transition-state theory on r²SCAN+rVV10 run on a-Si3N4 with an areal density of 4.3 per nm² for NH2 and 4.3 per nm² for NH, reaction [C5H7O2]* + HfCpCl3 → Cl* + [C5H7O2]Hf(C5H5)Cl2 (HfCpCl3 = trichloro(cyclopentadienyl)hafnium) at a full inhibitor layer of acetylacetone (enol) (bound by Hacac + NH2* → C5H7O2* + NH3; 3.4 per nm²), supercell area 1.16 nm², p_gas = 10 Pa (remark: not checked against measurements; from a constrained structure, not a true saddle; its edge-sharing tetrahedra may be unusually reactive; one patch of a glass that a learned potential made; the slab has a lower form; with estimated vibrations) finished: Arrhenius parameter E_a for the rate constant from the adsorbed state at 250 °C = 4.45 eV, log10 of the attempt frequency for reaction from the adsorbed state in s⁻¹ at 250 °C = 13.1, log10 of the first-order rate constant for reaction of the adsorbed species, in s⁻¹, at 250 °C = -29.8, log10 of the reactive sticking coefficient at 250 °C = -39.6